DFT results

Task: estimate the LDA result for an YMg₂As₂(10-11) slab [P-3m1] (13.1-Å-thick slab).
Answer: DOS within ~0.2 eV of EF 0.385 states/eV per atom

Task: estimate the r²SCAN+SOC result for a RhLaSiN(100) slab [P4/nmm] (4.0-Å-thick slab).
Answer: DOS within ~0.2 eV of EF 0.427 states/eV per atom

Task: estimate the PBEsol result for the (110) surface of MoCo3Al2 [P4/mmm] (9.7 Å film).
Answer: DOS within ~0.2 eV of EF 0.765 states/eV per atom

Task: estimate the vdW-DF-cx result for a B1 InSe(001) slab (17.4-Å-thick slab).
Answer: DOS within ~0.2 eV of EF 0.440 states/eV per atom

Q: What does LDA give for an Al₃Ca₂(100) slab [Fdd2] (7.6-Å-thick slab)?
A: The DOS within ~0.2 eV of EF is 0.706 states/eV per atom.

Task: estimate the HSE06 result for Sn₂Pt₄YCa [P-6m2].
Answer: DOS within ~0.2 eV of EF 0.411 states/eV per atom

Task: estimate the HSE06 result for a TiHf₅N₅(100) slab [C2/m] (4.7-Å-thick slab).
Answer: DOS within ~0.2 eV of EF 0.410 states/eV per atom

Q: What does HISS give for Nb₂Hf₂CN₃ [P2/m]?
A: The DOS within ~0.2 eV of EF is 0.316 states/eV per atom.

Task: estimate the HSE06 result for a Bi₂PtSr₆(10-10) slab [P-62m] (7.6-Å-thick slab).
Answer: DOS within ~0.2 eV of EF 0.481 states/eV per atom

Q: What does PBEsol give for the (101) surface of Rh5Zn4Si [P4/mmm] (11.6 Å film)?
A: The DOS within ~0.2 eV of EF is 0.561 states/eV per atom.

Q: What does HSE06 give for a (110)-oriented slab of InCu₂Gd (approx. thickness 9 Å, Lu instead of the outermost Gd)?
A: The DOS within ~0.2 eV of EF is 0.397 states/eV per atom, the spin polarization P close to the Fermi level is 1.71 % and the max. atomic spin moment ms is 7.133 μ_B.

Task: estimate the HSE12 result for the (100) surface of Ag4Al5 [P-1] (4.0 Å film).
Answer: DOS within ~0.2 eV of EF 0.354 states/eV per atom

Q: What does r²SCAN+SOC give for Cu₅Sb [C2/m]?
A: The DOS within ~0.2 eV of EF is 0.245 states/eV per atom.

Q: What does PBEsol give for AlZnCuCa [R3m]?
A: The DOS within ~0.2 eV of EF is 0.418 states/eV per atom, the Fermi velocity averaged over the Fermi surface is 6.782 10⁵ m/s, the polycrystalline shear modulus in the Voigt-Reuss-Hill approximation is 34.99 GPa, the E_VRH is 87.19 GPa, the elastic constant C11 is 152.5 GPa and the elastic constant C12 is 45.33 GPa.

Task: estimate the PBEsol result for a (101)-oriented slab of Co₂MoTi₃ (approx. thickness: 9 Å, orientation: {310} (parent cubic basis), substitution: Rh for outermost Co).
Answer: DOS within ~0.2 eV of EF 1.061 states/eV per atom, spin polarization P close to the Fermi level 6.25 % and max. atomic spin moment ms 0.650 μ_B

Task: estimate the PBEsol result for a Zn₃Rh₄Sb(100) slab [I4/mmm] (4.3-Å-thick slab).
Answer: DOS within ~0.2 eV of EF 0.803 states/eV per atom

Q: What does PBEsol give for Zr2TiVC4 [R3m]?
A: The DOS within ~0.2 eV of EF is 0.323 states/eV per atom, the polycrystalline shear modulus in the Voigt-Reuss-Hill approximation is 180.0 GPa, the E_VRH is 438.2 GPa, the elastic constant C11 is 486.3 GPa, the elastic constant C12 is 135.9 GPa and the elastic constant C13 is 149.9 GPa.

Q: What does PBEsol give for a (001)-oriented slab of PdPtMg₃ (~9 Å thick ({110} of the parent tetragonal lattice))?
A: The DOS within ~0.2 eV of EF is 0.382 states/eV per atom.

Q: What does HSE12s give for the (110) surface of LaScZn2 [P4/mmm] (4.9 Å film)?
A: The DOS within ~0.2 eV of EF is 1.063 states/eV per atom.

Q: What does HSE06 give for Nb2Mo3 [R-3m]?
A: The DOS within ~0.2 eV of EF is 0.429 states/eV per atom.

Q: What does r2SCAN give for an In₅YCa₄(110) slab [P4/mmm] (5.4-Å-thick slab)?
A: The DOS within ~0.2 eV of EF is 0.790 states/eV per atom.

Task: estimate the HSE12s result for a B2 RuV(110) slab [Pm-3m] (8.4-Å-thick slab).
Answer: DOS within ~0.2 eV of EF 0.748 states/eV per atom

Task: estimate the LDA result for a CoCrTi₂(110) slab [P4/mmm] (4.2-Å-thick slab).
Answer: DOS within ~0.2 eV of EF 1.246 states/eV per atom

Task: estimate the vdW-DF3-opt2 result for a GaCaBa(101) slab [P4/nmm] (17.2-Å-thick slab).
Answer: DOS within ~0.2 eV of EF 1.552 states/eV per atom